Calculated properties

compound & symmetry & method & result \\
\hline
MoAl31Bi16Sb16 & C2 & r2SCAN+rVV10 & E_form -0.05 eV per atom \\
Ba3In2O6(001) & I4/mmm, tetragonal & the study of adsorption in HSE06+D4 (starting from r2SCAN+rVV10's structures) & E_ads of CO (HSE06+D4) -0.79 eV \\
Ca2ZrTiSi2O10 & P-1, triclinic & HSE06 & theoretical electronic band gap 5.05 eV \\
Pd2BiTe & P-6m2, hexagonal & r2SCAN+rVV10 & bulk modulus K 108 GPa \\
Th4GeAs3 & Pm-3m, cubic & r²SCAN & total magnetic moment per atom 0.00 μ_B/atom \\
Sc12Co6In & Im-3, cubic & r²SCAN & density 4.60 g/cm³; energy above the lowest-energy combination of other phases 47 meV per atom; cohesive energy (E_coh) 4.38 eV per atom; density of states at the Fermi level 0.67 per eV per atom \\
Rb8Na & I4/mmm, tetragonal & r2SCAN+rVV10 & bulk modulus K 3 GPa \\
Y3Ni & Pnma, orthorhombic & r²SCAN & density 5.06 g/cm³; energy above the lowest-energy combination of other phases -10 meV per atom; cohesive energy (E_coh) 4.46 eV per atom; density of states at the Fermi level 0.95 per eV per atom \\